Computed values

Task: estimate the DFT-r2SCAN result for KAu(N3)4 (C2/c, no. 15).
Answer: atomic volume 15.3 Å3/atom

Task: estimate the DFT-r2SCAN result for K2AsP2 (Fmmm, no. 69).
Answer: r2SCAN gap without SOC 0.82 eV

Task: estimate the r2SCAN+rVV10 result for La4IrTe3 (Cmmm).
Answer: La 5d PDOS per atom integrated over occupied states 2.1, EF-referenced center of mass of the occupied La 5d partial DOS -2.69 eV, La 4f PDOS per atom integrated over occupied states 0.2, EF-referenced center of mass of the occupied La 4f partial DOS -2.27 eV, Ir 5d PDOS per atom integrated over occupied states 8.0 and EF-referenced center of mass of the occupied Ir 5d partial DOS -2.49 eV

Task: estimate the DFT-r2SCAN result for CaLaCo4Ge4 (P4/mmm, no. 123).
Answer: atomic volume 16.8 Å3/atom

Task: estimate the r2SCAN+U result for orthorhombic FeGaO3.
Answer: hole effective density of states (Nv) at 300 K 1.1e+20 per cm³, valence-band separation Ev1 − Ev2 within the VBM spin channel 0.04 eV and magnitude of the VBM offset between spin channels 0.22 eV

Q: What does r2SCAN+rVV10 give for CsCuCrTe2Se (P21/m)?
A: The magnetization M is 0.45 μB/atom.

Task: estimate the DFT-r2SCAN result for Cu2BS3 (Cmc21).
Answer: Drude plasma energy ħΩ_p 2.53 eV, Fermi velocity vF (rms) 2.35 ×10⁵ m/s, ρ0λ product 19.3 ×10⁻¹⁶ Ω m², lowest plasma frequency ωp 2.19 eV, max. plasma freq. 2.73 eV and product of bulk resistivity and mean free path (ρ0λ) along the optimal axis 16.8 ×10⁻¹⁶ Ω m²

Task: estimate the DFT-r2SCAN result for CuSc2B4O10 (P21/c, no. 14).
Answer: ΔHf -2.77 eV/atom

Task: estimate the DFT-r2SCAN result for PrCr2B6 (Immm, no. 71).
Answer: praseodymium 5d density of states at the Fermi energy per eV per praseodymium atom 0.26, chromium 3d density of states at the Fermi energy per eV per chromium atom 1.02 and boron 2p density of states at the Fermi energy per eV per boron atom 0.092

Q: What does DFT-r2SCAN give for NbRh3In2 (P4/mmm, no. 123)?
A: The hyperbolic bandwidth is 0.00 eV and the mean imaginary part of the interband dielectric function from 800 to 2500 nm is 34.

Task: estimate the DFT-r2SCAN result for SrCa2Cu6 (P6/mmm).
Answer: ε″ (interband, 0.5 eV) 51, ε″ (interband, 0.75 eV) 13, ε″ (interband, 1 eV) 7.0, ε″ (interband, 1.25 eV) 18, ε″ (interband, 1.5 eV) 15 and ε″ (interband, 2 eV) 8.9

Q: What does DFT-r2SCAN give for LaRu2Zn2C (P4/mmm, no. 123)?
A: The L* (CIELAB colour) is 75, the color coordinate a* is 0.00, the yellowness (b*) is 2 and the chroma (C*ab) is 2.